Calculated properties

With r²SCAN, we obtain for an O atom (bonded to 1 In and 3 Zn at 1.90 to 2.17 Å) in amorphous InGaZnO4 (cooled at 3 K/ps) (defect-free, quenched sample 4) (remark: such values missed their lab check; a learned potential made the glass) an oxygen-17 quadrupolar coupling C_Q of -1.04 MHz and an EFG tensor asymmetry of 0.85.
With rev-vdW-DF2 with spin-orbit coupling, we obtain for a parallel-stacked SnSe2 (top)/ZrSe2 (bottom) bilayer in the AbC AbC configuration (stacking order: bottom → top, anions: uppercase, in-plane lattices: strained to match) (remark: not checked against measurements) an absolute Γ-point VBM position (referenced to the vacuum above) of -5.725 eV, a fraction of the VBM state localized on layer 1 from the bottom of 96 %, a fraction of the VBM state localized on layer 2 from the bottom of 4 %, a conduction band minimum at M relative to the top vacuum level of -5.499 eV, a layer 1 contribution to the CBM (layers counted from the bottom) of 58 % and a layer 2 contribution to the CBM (layers counted from the bottom) of 42 %.
With HSE06 (partly with r2SCAN force constants) + T-matrix and Boltzmann transport, we obtain for a vacancy on As's site in zinc-blende GaAs (space group F-43m) (charge +1, no free-carrier scattering, 1e20 defects/cm³) (remark: the same calculation in r2SCAN missed its lab check on dopants that give free carriers; the defect's scattering is probably a little low; a lower structure may have been missed; this charge state may not be the stable one) a decrease in the lattice contribution to the thermal conductivity at 300 K of 64 % and a thermal resistivity increment ΔW (300 K) of 38 m K/kW.
Calculations on an Al substitutional on Ta in TaC (space group Fm-3m, cubic) with r²SCAN yield a Bader charge on Al of 2.48 e, a magnetic moment on the Al atom of 0.0 Bohr magnetons, a relaxation volume of -2.6 Å^3 and a shortest Al-C interatomic distance of 2.19 Å.
With HISS, we obtain for an O vacancy near the interface of monoclinic HfO2(001) on amorphous SiO2 (5.9 Å into the monoclinic HfO2 from interface 1, total charge 0, reaction: among the atoms of the O vacancy + H2, a step that breaks Hf-H, Hf-H and Hf-H and forms Hf-H and Hf-H) (remark: one path at one site in one model; a more direct path may be much lower; not checked against measurements) a forward activation energy of 0.27 eV and a reverse activation energy of 0.15 eV.
With scalar-relativistic LDA, we obtain for an isolated neutral Rb–Ru atom pair (lowest state found, referenced to the free atoms) (remark: not checked against measurements) a two-body interaction energy at 0.3 Å separation of 9901.1 eV, a two-body interaction energy at 0.35 Å separation of 6658.2 eV, a two-body interaction energy at 0.4 Å separation of 4719.6 eV, a two-body interaction energy at 0.45 Å separation of 3352.4 eV, a two-body interaction energy at 0.5 Å separation of 2391.8 eV and a two-body interaction energy at 0.6 Å separation of 1319.3 eV.
Calculations on a vacancy of N next to a vacancy of Si in beta-Si3N4 (space group P63/m) (charge -1, on the N site with 3 Si at 1.73 Å and the N site with 3 Si at 1.73 to 1.74 Å, atom: N with 2 Si at 1.63 Å, 1.8 Å from the defect) with r2SCAN ΔSCF (remark: such values missed their lab check) yield a N 1s BE shift referenced to the same crystallographic site in the pristine host of -3.04 eV, a N 1s core-level shift with respect to the site-averaged pristine bulk value of -2.94 eV, an initial-state contribution to the N 1s core-level shift relative to the same site in the perfect crystal of -2.83 eV and a final-state contribution to the N 1s core-level shift relative to the same site in the perfect crystal of -0.21 eV.
With rev-vdW-DF2 on r2SCAN+rVV10 geometries, we obtain for one Ne atom on free-standing monolayer 1T-HfS2 with one S vacancy in the upper face (remark: r2SCAN+rVV10 missed its lab check on the few such cases measured; partly strain, at r2SCAN+rVV10's lattice constant) an energy at the translocation transition state relative to the isolated gas species and membrane of 3.49 eV and a barrier to pass through the sheet from its physisorption well on the upper side of 3.55 eV.
Calculations on the gas-phase dissociative electron attachment e⁻ + LaCl3(OMe2) → LaCl2(OMe2)⁻ + Cl with ωB97M-V//ωB97X-D3(BJ) (remark: not checked against measurements) yield a reaction threshold energy from thermochemistry at 0 K of 4.99 eV.
With ωB97M-V//ωB97X-D3(BJ), we obtain for the H⁻ + IrO2⁺ ion-pair channel of gas-phase IrO2H under electron impact (remark: not checked against measurements) a reaction threshold energy from thermochemistry at 0 K of 13.28 eV.
Calculations on a Pt substitutional on Si in zinc-blende SiGe (alloy with ordered site occupancy, spin-only moment 1 μ_B at charge state -1, 0 μ_B at charge state -2) with HISS (remark: the same atoms are lower as another defect; the spin is unsure) yield an offset ΔQ of the potential energy curve minima for charge states -1 and -2 of 3.22 amu^½ Å and a largest atomic displacement between the -1 and -2 charge states of 0.16 Å.
With r2SCAN+rVV10, we obtain for non-polar orthorhombic (Pbcn) HfO2 with Ti on 6.25% of the cation sites (clamped to the polar phase's (001) plane at -2% biaxial strain, in its own lowest orientation, one quasi-random Hf30Ti2O64 cell) a cell volume normalized per cation site of 35.76 Å^3 and a σ∥ (mean in-plane stress, tensile positive) of -2.0 GPa.
With PBE0-D3(BJ), we obtain for gaseous TiF4(NH3) a central-atom-to-ligand Ti-F distance of 1.759 Å, a central-atom-to-ligand Ti-N distance of 2.300 Å, an IAO atomic charge at the Ti centre of 1.76 e and a q(Ti) of the central atom from Bader analysis of 2.49 e.
Calculations on slip by [010] on (001) in Ga2O3 (space group C2/m) (between atomic planes 0.72 Å apart, axes b < c < a) with HSE06 on r2SCAN geometries (remark: not checked against measurements) yield an unstable stacking fault energy γ_usf with relaxation only normal to the slip plane of 521 mJ/m².
With ωB97M-V//r2SCAN+rVV10, we obtain for the reaction Si2H6(g) + H* → SiH3* + SiH4(g) (exchange with a surface group; the molecule's Si atom gives one of its own H atoms to the leaving group, and takes the surface's) at a surface Si atom on H-terminated Si(001)-(2×1) under −3.0% in-plane strain (surface cell area 2.22 nm²) (remark: not checked against measurements) an activation energy from the adsorbed state of 1.87 eV, an ETS relative to separated reactants of 1.43 eV, a backward barrier from the adsorbed products of 1.94 eV and an overall kinetic barrier for reaction and desorption (largest cumulative climb between any state and a later one) of 1.87 eV.
Calculations on an unsupported (111) nanosheet comprising 5 cationic layers of m-Hf0.5Zr0.5O2 (P21/c) (hafnium and zirconium occupying alternate planes, 4 H2O added to each face of the 49 Å² cell) with PBEsol on r2SCAN+rVV10 geometries (remark: not checked against measurements; sensitive to the arrangement of H) yield an absolute difference in E_vac between the top and bottom surfaces of 0.11 eV.